Computed values

A sheet of TiWS2Se2 was studied in DFT (PBEsol), where its average nearest-neighbor distance equals 2.437 Å, its thickness between the outermost atoms equals 3.231 Å, its lattice parameter a equals 3.258 Å, its b lattice parameter equals 5.727 Å and its ⟨dNN⟩ (W site, 6-fold coordination) equals 2.466 Å.
Within DFT (PBE), GaIn3N4 in P3m1, no. 156 (+3.6% biaxial strain in the (10-10) plane, other dimensions held) is found to have an average nearest-neighbor distance of 2.138 Å, a minimum distance from N to its nearest neighbors of 2.003 Å and a longest center-to-vertex distance in the N coordination polyhedron of 2.273 Å.
Within DFT (PBEsol), Ga3As2Sb in Imm2, no. 44 (+1.5% biaxial strain in the (001) plane, other dimensions held) is found to have an average nearest-neighbor distance of 2.503 Å, a minimum distance from Ga to its nearest neighbors of 2.478 Å and a longest center-to-vertex distance in the Ga coordination polyhedron of 2.664 Å.
Within DFT (PBEsol), MnTiSr2O6 in P4/mmm, no. 123 (+2.4% uniaxial strain along [110], other dimensions held) (remark: not the ground state) is found to have an average nearest-neighbor distance of 2.071 Å, a minimum distance from Ti to its nearest neighbors of 1.948 Å and a longest center-to-vertex distance in the Ti coordination polyhedron of 1.954 Å.
NiPdCo2Ge4 in Pm, no. 6 (+1.5% biaxial strain in the (001) plane, other dimensions held) was studied in DFT (PBEsol), where its average nearest-neighbor distance equals 2.360 Å, its minimum distance from Co to its nearest neighbors equals 2.286 Å and its longest center-to-vertex distance in the Co coordination polyhedron equals 2.884 Å.
Mn8Zr3Si in P3m1, no. 156 (+2.4% uniaxial strain along [0001], other dimensions held) was studied in DFT (PBEsol) (remark: doubtful), where its average nearest-neighbor distance equals 2.487 Å, its minimum distance from Zr to its nearest neighbors equals 2.773 Å and its longest center-to-vertex distance in the Zr coordination polyhedron equals 3.069 Å.
A 2D form of Mo2S3Se (+2% biaxial strain in its plane) was studied in DFT (PBE), where its average nearest-neighbor distance equals 2.446 Å, its thickness between the outermost atoms equals 3.242 Å, its minimum distance from S to its nearest neighbors equals 2.419 Å and its longest center-to-vertex distance in the S coordination polyhedron equals 2.436 Å.
Within DFT (PBEsol), Mn2NBr in P3m1, no. 156 (on the lattice of Co2NBr) is found to have an average nearest-neighbor distance of 1.973 Å and an average distance from the Mn site to its first coordination shell of 1.838 Å.
Within PBE+D3(BJ), InGa3Se2S2 in P3m1 (+2% uniaxial strain along [11-20], other dimensions held) is found to have an average nearest-neighbor distance of 2.468 Å, a minimum distance from In to its nearest neighbors of 2.603 Å and a longest center-to-vertex distance in the In coordination polyhedron of 2.618 Å.
Within DFT (PBE), SnZrBa2O6 in Fm-3m, no. 225 (+1.5% uniaxial strain along [111], other dimensions held) is found to have an average nearest-neighbor distance of 2.282 Å, a minimum distance from Ba to its nearest neighbors of 2.972 Å and a longest center-to-vertex distance in the Ba coordination polyhedron of 3.005 Å.
Within DFT (PBEsol), TiKPCl in R3m, no. 160 (-4.5% uniaxial strain along [0001], other dimensions held) is found to have an average nearest-neighbor distance of 2.631 Å, a minimum distance from Cl to its nearest neighbors of 2.695 Å and a longest center-to-vertex distance in the Cl coordination polyhedron of 2.695 Å.
Within PBE+D3(BJ), VNbS2Se2 in P3m1 (on the lattice of MoNbS2Se2) is found to have an average nearest-neighbor distance of 2.450 Å and a ⟨dNN⟩ (V site, 6-fold coordination) of 2.434 Å.
gallium tantalate (GaTaO4) in Cmc21, no. 36 (+2% biaxial strain in the (010) plane, other dimensions held) was studied in DFT (PBE), where its average nearest-neighbor distance equals 1.917 Å, its minimum distance from Ga to its nearest neighbors equals 1.882 Å and its longest center-to-vertex distance in the Ga coordination polyhedron equals 2.083 Å.
AlBiSc2O6 in R3, no. 146 (+4.5% shear strain between [11-20] and [0001]) was studied in DFT (PBE), where its average nearest-neighbor distance equals 2.015 Å, its minimum distance from Sc to its nearest neighbors equals 2.050 Å and its longest center-to-vertex distance in the Sc coordination polyhedron equals 2.313 Å.
zinc-blende copper(I) chloride (+2% uniaxial strain along [001], other dimensions held) was studied in DFT (PBEsol), where its average nearest-neighbor distance equals 2.308 Å, its minimum distance from Cl to its nearest neighbors equals 2.308 Å and its longest center-to-vertex distance in the Cl coordination polyhedron equals 2.308 Å.
Within DFT (PBE), Al2AsSb in P3m1, no. 156 (+4.5% uniaxial strain along [1-100], other dimensions held) is found to have an average nearest-neighbor distance of 2.570 Å, a minimum distance from Al to its nearest neighbors of 2.514 Å and a longest center-to-vertex distance in the Al coordination polyhedron of 2.720 Å.
RhRu in C2/m, no. 12 (+1.6% biaxial strain in the (100) plane, other dimensions held) was studied in DFT (PBE), where its average nearest-neighbor distance equals 2.694 Å, its minimum distance from Ru to its nearest neighbors equals 2.686 Å and its longest center-to-vertex distance in the Ru coordination polyhedron equals 2.776 Å.
Al2CuNi in P-6m2, no. 187 (on the lattice of AgCuAl2) was studied in DFT (PBE), where its average nearest-neighbor distance equals 2.643 Å and its ⟨dNN⟩ (Ni site, 12-fold coordination) equals 2.735 Å.
lanthanum monosulfide (LaS) in Fm-3m, no. 225 (on the lattice of LaSe) was studied in DFT (PBEsol), where its average nearest-neighbor distance equals 3.009 Å and its ⟨dNN⟩ (S site, 6-fold coordination) equals 3.009 Å.
TiVO4 in Cmmm (on the lattice of WVO4) was studied in DFT (PBE), where its average nearest-neighbor distance equals 1.932 Å and its ⟨dNN⟩ (Ti site, 6-fold coordination) equals 1.990 Å.
Within DFT (PBE), EuGa3Al in I4mm (+2.4% uniaxial strain along [001], other dimensions held) is found to have an average nearest-neighbor distance of 2.742 Å, a minimum distance from Al to its nearest neighbors of 2.542 Å and a longest center-to-vertex distance in the Al coordination polyhedron of 2.637 Å.
Within DFT (PBEsol), InTl2Cl3 in Cmmm, no. 65 (on the lattice of Tl2InBr3) is found to have an average nearest-neighbor distance of 3.362 Å and a ⟨dNN⟩ (Cl site, 8-fold coordination) of 3.377 Å.
Within DFT (PBEsol), Ag2FCl in P4/mmm, no. 123 (on the lattice of Na2FCl) is found to have an average nearest-neighbor distance of 2.607 Å and a ⟨dNN⟩ (Ag site, 6-fold coordination) of 2.618 Å.
CsCl-type ZnAu (+1.5% shear strain between [001] and [110]) was studied in DFT (PBE), where its average nearest-neighbor distance equals 2.741 Å, its minimum distance from Au to its nearest neighbors equals 2.741 Å and its longest center-to-vertex distance in the Au coordination polyhedron equals 2.780 Å.